* Ag4 Bi1 F10 (space group #87): r²SCAN unsigned on-site spin magnetic moment (Ag, w/ SOC) 0.45 μ_B, total spin magnetic moment with spin-orbit coupling 2.92 μB per formula unit
* Mo1 N6 Na3 Np2 (space group #12): r²SCAN electron effective mass m* 0.48 m0